First-principles data

| crystal | symmetry | case | theory | remark | result | expt. |
|---|---|---|---|---|---|---|
| wolframite-type MoMnO<sub>4</sub> | - | - | PBEsol+DMFT | - | largest paramagnetic-state d-shell local moment at long times 4.751 μ_B; max. d-shell μ<sub>inst</sub> 4.778 μ_B | - |
| tetragonal silver gallium selenide AgGaSe<sub>2</sub> | P-4m2 | - | DFT-HSE06 | - | polycrystalline shear modulus in the Voigt-Reuss-Hill approximation 19.89 GPa; Hill-averaged Young's modulus 53.28 GPa; second-order elastic constant C<sub>11</sub> 91.28 GPa; second-order elastic constant C<sub>12</sub> 25.55 GPa; second-order elastic constant C<sub>13</sub> 45.72 GPa; second-order elastic constant C<sub>33</sub> 81.72 GPa | - |
| orthorhombic Ni-Mn-Fe compound Ni<sub>2</sub>MnFe | Pmmm | superlattice period 3 + 3 | MEAM (force field) | - | B<sub>0</sub> 169 GPa | - |
| monoclinic yttrium lutetium niobium oxide YLuNb<sub>2</sub>O<sub>8</sub> | C2 | superlattice period 1 + 1 | DFT-PBEsol | doubtful | effective mass of electrons 1.46 m0 | - |
| trigonal MnCuNaTeSe | P3m1 | superlattice period 3 + 3 | BEEF-vdW | - | volume per atom 24 Å^3/atom | - |
| monoclinic magnesium carbide Mg<sub>2</sub>C<sub>3</sub> | C2/m | - | DFT-PBEsol | - | ΔH<sub>f</sub> 0.2 eV/atom | Mg2C3 (Pnnm): formation enthalpy = 79.5 kJ/mol (298 K) |
| trigonal palladium platinum nickel germanide PdPt<sub>2</sub>NiGe<sub>2</sub> | P3m1 | - | MACE-MPA-0 (machine-learned potential) | - | volume per atom 15 Å^3/atom | - |
| trigonal gadolinium lutetium oxide GdLuO<sub>3</sub> | P3m1 | superlattice period 1 + 1 | DFT-PBEsol | doubtful | effective mass of electrons 8.74 m0 | - |
| Ti3Ge | Cmcm | - | DFT-r2SCAN | - | calculated band gap 0.0 eV | - |
| tetragonal HfCo<sub>2</sub>SiGe | I4mm | superlattice period 1 + 1 | DFT-PBEsol | - | ΔH<sub>f</sub> -0.7 eV/atom | - |
| rhombohedral ordered Mg<sub>0.5</sub>Cd<sub>0.5</sub>GeP<sub>2</sub> | R3m | superlattice period 1 + 1 | DFT-r2SCAN | - | ΔH<sub>f</sub> -0.1 eV/atom | - |
| tetragonal CeSeCl | P4/nmm | - | BEEF-vdW | - | density of states within about 0.4 eV of the Fermi energy 1.535 states/eV per atom; spin polarisation near the Fermi level 96.96 %; max. atomic spin moment m<sub>s</sub> 0.987 μ_B | - |
| tetragonal CeSeBr | P4/nmm | - | DFT-PBEsol | - | max. atomic spin moment m<sub>s</sub> 0.894 μ_B | - |
| V2Cu2AlIn | P4mm | 1 + 1 superlattice | rSCAN | doubtful: it includes the strain energy of another functional's geometry | ΔH<sub>f</sub> -0.1 eV/atom | - |
| orthorhombic hafnium niobium silicide HfNbSi | Ima2 | - | PET-MAD-S 1.6 (machine-learned potential) | - | polycrystalline shear modulus in the Voigt-Reuss-Hill approximation 98.77 GPa; Hill-averaged Young's modulus 242.5 GPa; maximum zone-centre vibrational frequency of the computational cell 360.0 1/cm; Poisson's ratio (Hill) 0.228; longitudinal sound speed in the polycrystalline material 5.416 km/s; v<sub>t</sub> (polycrystal) 3.217 km/s | - |
| CrSCl | - | isolated sheet | DFT-HSE06 | doubtful | IP 7.9 eV | - |